First-principles data

* Y3Ag2Al (P4/mmm), (110) face, 7.5 Å film: r²SCAN surface energy 1.16 J/m2
* In3GaP3As (Amm2), neutral P-site vacancy (next to 1 Ga and 3 In), 32-atom cell: HLE16 (remark: doubtful) net spin moment of the cell 0.330 μB, largest spin moment on one atom 0.059 μB
* Mg4Cu2Zn (R-3m): PET-OMAD-S (machine-learned potential) bulk modulus 55 GPa
* ordered Sn1.5Ge2.5C (Imm2): r²SCAN lattice constant a 3.857 Å, lattice constant b 3.900 Å, lattice constant c 28.17 Å
* AgAl3As2Se2 (P-4m2): HSE calculated widest gap near the Fermi level 2.083 eV, calculated gap between filled and empty levels 2.083 eV
* Ca3Cu7Ga2 (C2/m): GGA-PBEsol density of states within about 0.4 eV of the Fermi level 0.465 states/eV per atom
* AgZn4 (C2/m), neutral Ag-site vacancy, 30-atom cell, Zn-rich: HSE (remark: doubtful: it includes the strain energy of another functional's geometry) formation energy 0.37 eV
* Ba4Sn3O10 (I4/mmm), Ga on the Sn site (site 1 of 2), 1 in 6: optPBE-vdW net spin moment of the cell 0.999 μB, largest spin moment on one atom 0.099 μB